{"compound": "V₃Ga₂N", "space_group": "P4₁32, no. 213", "system": "Cl(N), 1 in every 4 substituted", "method": "r²SCAN+SOC", "density of states within about 0.4 eV of the Fermi level [states/eV per atom]": 0.662}
{"compound": "Ta₄MoS₃Se₇", "space_group": "Cm, no. 8", "system": "I(S) (site 3 of 3), 1 in every 9 substituted", "method": "rVV10", "density of states within about 0.4 eV of the Fermi level [states/eV per atom]": 0.556}
{"compound": "Na₂NiPbO₄", "space_group": "P2/m, no. 10", "system": "F(O) (next to 3 Na, 2 Ni and 1 Pb), 25% F substitution", "method": "r²SCAN", "lattice constant a [Å]": 5.397, "lattice constant b [Å]": 3.629, "lattice constant c [Å]": 5.577, "mean distance from the doped site to its 6 nearest neighbours [Å]": 2.495, "change in volume per atom [%]": 12.21}
{"compound": "TaTcIrAl", "space_group": "F4̄3m, no. 216", "method": "PBEsol", "energy of formation [eV/atom]": -0.7}